First-principles data

[optPBE-vdW] As1 Ga3 N2 (P3m1, no. 156): average volume per atom = 15.5 A^3/atom